{"formula": "c-In2O3", "case": "As(i) diffusion, path: the lowest for long-range travel, charge +3", "xc": "r2SCAN meta-GGA", "remark": "a rival form or path lies close; it may have changed its form; not checked against measurements", "E_m at -2% biaxial (001) in-plane strain, most favourable orientation [eV]": 1.719, "E_m at +2% biaxial (001) in-plane strain, most favourable orientation [eV]": 1.608}
{"formula": "diamond cubic Si", "sg": "Fd-3m, No. 227", "case": "As(i) diffusion, path: the lowest for long-range travel, charge -1", "xc": "r2SCAN meta-GGA", "remark": "a rival form or path lies close; it may have changed its form; this method missed its lab check", "E_m at -2% biaxial (001) in-plane strain, most favourable orientation [eV]": 0.238}